We ran scalar-relativistic r2SCAN on an isolated pair of neutral La and Pb atoms (lowest electronic state found) and found that its highest occupied one-electron energy level at an internuclear separation of 0.9 Å is -3.19 eV, its highest occupied one-electron energy level at an internuclear separation of 1 Å is -3.29 eV, its highest occupied one-electron energy level at an internuclear separation of 1.1 Å is -3.03 eV, its highest occupied one-electron energy level at an internuclear separation of 1.2 Å is -2.43 eV, its highest occupied one-electron energy level at an internuclear separation of 1.3 Å is -2.46 eV and its highest occupied one-electron energy level at an internuclear separation of 1.4 Å is -2.72 eV.
We ran scalar-relativistic r2SCAN on an isolated pair of neutral Lu and Hg atoms (lowest electronic state found) and found that its highest occupied one-electron energy level at an internuclear separation of 1.6 Å is -4.00 eV, its highest occupied one-electron energy level at an internuclear separation of 1.8 Å is -3.94 eV, its highest occupied one-electron energy level at an internuclear separation of 2 Å is -3.75 eV, its highest occupied one-electron energy level at an internuclear separation of 2.2 Å is -3.61 eV, its highest occupied one-electron energy level at an internuclear separation of 2.4 Å is -3.48 eV and its highest occupied one-electron energy level at an internuclear separation of 2.6 Å is -3.36 eV.